{"compound": "LiCa4B3N6", "space_group": "Im-3m", "system": "on the lattice of LiSr4B3N6", "method": "HSE06", "theoretical E_gap [eV]": 2.90}
{"compound": "MgHg₃ZnTe₅", "space_group": "R3m", "system": "+1.2% uniaxial strain along [11-20]", "method": "HSE06", "theoretical E_gap [eV]": 0.50}
{"compound": "Ba3Sc2ZrO9", "space_group": "P-3m1", "system": "+3% biaxial strain in the (11-20) plane", "method": "HSE06", "theoretical E_gap [eV]": 0.00}
{"compound": "FeMo₃Al₂", "space_group": "P3m1", "method": "r2SCAN", "remark": "not the ground state", "theoretical E_gap [eV]": 0.00}
{"compound": "LaIrSb", "space_group": "P6₃/mmc", "method": "HSEsol+SOC", "theoretical E_gap [eV]": 0.00}
{"compound": "Sn₂HfSiO₈", "space_group": "Cmmm", "method": "HSE06", "theoretical E_gap [eV]": 4.09}
{"compound": "PbZn₄Te₅", "space_group": "Imm2", "method": "SG4", "theoretical E_gap [eV]": 1.03}
{"compound": "BeHg3S4", "space_group": "I-42m", "method": "HSE06", "theoretical E_gap [eV]": 1.41}
{"compound": "Rb2I2BrCl", "space_group": "Cm", "method": "mTASK", "theoretical E_gap [eV]": 3.03}
{"compound": "Ag₂ZnSnS₄", "space_group": "Pc", "method": "DD-PBE0", "theoretical E_gap [eV]": 1.75}
{"compound": "A15 Ta3Si", "space_group": "Pm-3n", "method": "TM", "theoretical E_gap [eV]": 0.00, "expt.": "band gap = 0 eV (A15, a metal, no gap)"}
{"compound": "TlCdInI₃Br₃", "space_group": "P1", "method": "DD-r2SCANH", "theoretical E_gap [eV]": 3.80}
{"compound": "YSi2", "space_group": "P6/mmm", "system": "+1.2% uniaxial strain along [1-100]", "method": "HSE06", "theoretical E_gap [eV]": 0.00, "expt.": "unstrained YSi2 (phase not stated): band gap = 0 eV (metallic, no gap)"}
{"compound": "Ag2Cd2In2TeSe5", "space_group": "P1", "method": "mBJ", "theoretical E_gap [eV]": 0.78}
{"compound": "Si4C3Ge", "space_group": "P-43m", "system": "-3% biaxial strain in the (001) plane", "method": "HSE06", "theoretical E_gap [eV]": 0.00}
{"compound": "WRu₃Cu₂", "space_group": "P4/mmm", "method": "HSE06", "theoretical E_gap [eV]": 0.00}
{"compound": "BeZn₄SeTe₄", "space_group": "Imm2", "system": "+1.5% biaxial strain in the (001) plane", "method": "DD-r2SCANH+SOC", "theoretical E_gap [eV]": 2.44}
{"compound": "BaCu₂HfTe₄", "space_group": "I222", "method": "DD-r2SCANH", "theoretical E_gap [eV]": 2.12}
{"compound": "SrPtSe₆", "space_group": "P1̄", "method": "HSEsol", "theoretical E_gap [eV]": 1.07}
{"compound": "CdZn₃Se₂Te₂", "space_group": "R3m", "system": "+1.5% uniaxial strain along [11-20]", "method": "r2SCAN", "theoretical E_gap [eV]": 0.42}
{"compound": "rock salt RbCl", "space_group": "Fm3̄m", "method": "LDA", "theoretical E_gap [eV]": 4.85, "expt.": "band gap = 8.2 eV (rocksalt, 80 K, direct, Γ15(3/2)-Γ1 interband threshold, optical absorption)"}
{"compound": "NaLa₂TaS₄O₂", "space_group": "P1", "method": "BLYP", "theoretical E_gap [eV]": 1.54}
{"compound": "TiV₂S₃Se₃", "space_group": "P3m1", "method": "rVV10", "theoretical E_gap [eV]": 0.00}
{"compound": "InGa2P3", "space_group": "P3m1", "system": "-1.6% biaxial strain in the (0001) plane", "method": "r2SCAN", "theoretical E_gap [eV]": 1.47}